Calculated properties

We ran r2SCAN meta-GGA on NbW$_3$ (Cmmm) and found that its a is 3.193 Å, its cell length b is 4.523 Å and its unit-cell edge length c is 9.072 Å.